Calculated properties

Compound	Space group	System	Method	Remark	Result
Ru₂HfB₂	I4/mmm	under an applied pressure of 4 GPa	PBEsol	-	DOS within ~0.2 eV of EF 0.605 states/eV per atom
MgBa₂As₂	Cmc2₁	-	PBEsol	-	electron effective mass m* 0.40 mₑ
PbNiZr₂	P2₁/m	-	r2SCAN	-	min. optical phonon freq. at Γ (imag. as negative) 52.49 1/cm
AuPd₂	I4/mmm	-	OFR2	-	DOS within ~0.2 eV of EF 1.330 states/eV per atom; Fermi velocity averaged over the Fermi surface 3.035 10⁵ m/s
MoWTaN₃	R3	-	r2SCAN	without LO-TO splitting	highest optical phonon frequency at Γ 558 1/cm
CoGe₂	Cmce	under biaxial strain of +3% in the (100) plane	PBEsol	-	min. optical phonon freq. at Γ (imag. as negative) 104.8 1/cm
MgCd3Se3Te	P3m1	on the lattice of MgZn3Se3Te	GW (G0W0 from r2SCAN)	-	theoretical smallest direct gap 1.634 eV
TiZrSi₄	Amm2	-	r2SCAN	-	unit-cell parameter a 3.613 Å; unit-cell parameter b 3.603 Å; lattice parameter c 14.27 Å; mass per unit volume 4.496 g/cc; ⟨dNN⟩ 2.530 Å
KNCO	R3m	-	PBEsol	-	mean atomic volume 20 Å3/atom
Al₂Be₂Si₂P₅N	P1	-	PBEsol	doubtful	polarization-averaged long-wavelength refractive index 3.162
CaCuAl4Ge2	R-3m	-	PET-OMat-S (machine-learned potential)	-	compression modulus 65 GPa
Ag₅Rh	P4/mmm	-	PBEsol+DMFT	-	maximum long-time d-shell magnetic moment in the paramagnetic phase 0.357 μB; max. instantaneous d moment 1.251 μB; ratio of the quasiparticle effective mass to the band mass 1.359
Zn₂CdMg₂O₅	I-4m2	-	r2SCAN	-	ΔHf -2.0 eV/atom
CoPtGeSi	Pmc21	-	PBEsol	-	elastic-constant Debye temperature TD 400.2 K
HfSiCSn	R3m	-	PET-OMat-S (machine-learned potential)	without LO-TO splitting	highest optical phonon frequency at Γ 841 1/cm
ZnBaOTe	Cmcm	-	DSH	-	theoretical band gap 2.9 eV
CaRb₂Cl₂I₂	I4/mmm	(001) in-plane biaxial strain of +2%, no out-of-plane cell relaxation	DD-RSH-CAM	-	theoretical band gap 6.8 eV
NaInS2	C2	-	PBEsol on HSE06 bands+SOC	-	electron mobility averaged over all directions at 300 K 122.2 cm²/(V s)
MoTa₃As₄	C2	-	LDA	doubtful: it includes the strain energy of another functional's geometry	ΔHf -0.5 eV/atom
Al₂GaInSbAs₃	Cm	-	WC	-	DOS within ~0.4 eV of EF 0.414 states/eV per atom
KRbLaBiSe4	P2/m	-	r2SCAN	-	min. optical phonon freq. at Γ (imag. as negative) 25.74 1/cm; average ε∞ 6.100; polarization-averaged long-wavelength refractive index 2.470
NbTi₂C₂Si	P6₃mc	-	PBEsol	-	mean atomic volume 12 Å3/atom
Al₂GaLa₂Ge	P-6m2	under biaxial strain of -0.5% in the (0001) plane	HSE06	-	min. optical phonon freq. at Γ (imag. as negative) 22.66 1/cm
MgCd3S2Se2	R3m	at 3 GPa	PET-OMat-S (machine-learned potential)	-	mean atomic volume 26 Å3/atom